DFT results

Within r²SCAN + Boltzmann transport with a constant mean free path, Mg3Pt in No. 185 (crystal structure from r2SCAN) (remark: this method missed its lab check; may not be converged; the bands' parts of the mean Hall coefficient nearly cancel, so unequal scattering could change even its sign) is found to have a nH(295 K) from the magnitude of the mean Hall coefficient of 18.3 ×10²² cm⁻³ and a μH(295 K) per nm of mean free path of 0.239 cm² V⁻¹ s⁻¹.